Calculated properties

| Compound | Space group | Theory | Mean Bader charge (Fe) [e] | Mean Bader charge (Sn) [e] | Mean Bader charge (Te) [e] |
|---|---|---|---|---|---|
| FeSn3Te | Pm-3m | r2SCAN+rVV10 | -0.41 | 0.43 | -0.89 |